Computed values

r2SCAN with HSE06 band edges predicts that a Sr atom occupying an Ag lattice site in BiAgSCl2 (Cmcm, orthorhombic) has a donor level (0/+1) above Ev of 1.96 eV and a donor level (0/+1) below Ec of 0.00 eV. DD-RSH-CAM predicts that Al on Zn's site in NaZnPO4 (P21/c) has a transition level (-1/+1) above Ev of 8.03 eV and a transition level (-1/+1) below Ec of 0.98 eV. HSE gives Pb on Bi's site in Bi2W2O9 (Pbcn) a transition level (-1/+1) above Ev of 1.11 eV and a transition level (-1/+1) below Ec of 2.45 eV. HSE predicts that a Ce atom occupying an Al lattice site in AlN has a donor level (0/+1) above Ev of 2.57 eV and a donor level (0/+1) below Ec of 3.03 eV. HSE predicts that a Li atom occupying a Cd lattice site in BeCd3Te4 (I-42m, tetragonal) (Wyckoff position 2a (0, 0, 0)) has an acceptor level (-1/0) above Ev of 0.06 eV and an acceptor level (-1/0) below Ec of 2.01 eV. r2SCAN+rVV10 with HSE06 band edges predicts that a Mg atom occupying an In lattice site in AlInAg2Te4 (I-4, tetragonal) has an acceptor level (-1/0) above Ev of 0.05 eV and an acceptor level (-1/0) below Ec of 1.48 eV. DD-RSH-CAM gives an O interstitial in Al4BaO7 (Pnma, orthorhombic) a donor level (0/+1) above Ev of 2.65 eV, a donor level (0/+1) below Ec of 5.70 eV, a transition level (-2/0) above Ev of 4.41 eV and a transition level (-2/0) below Ec of 3.94 eV. HSE predicts that antisite Si on the Cu sublattice in wurtzite-stannite CdCu2SiS4 has a transition level (+1/+3) above Ev of 0.38 eV, a transition level (+1/+3) below Ec of 1.95 eV, a transition level (-1/+1) above Ev of 1.67 eV and a transition level (-1/+1) below Ec of 0.66 eV.